HSE06 predicts that SnGe₃Te₄ (P3m1) (remark: doubtful) has a calculated bandgap energy of 0.24 eV.